Simulation summary

Ni(EtCp)2 adsorbed on Ni/Si-terminated NiSi(111) precovered with 3.9 I per nm², simulation cell of 1.54 nm² in the surface plane; rev-vdW-DF2; shortest bond from adsorbate C to surface Si 1.97 Å; longest C-C bond length within the adsorbate 1.55 Å; longest Ni-C bond length within the adsorbate 2.14 Å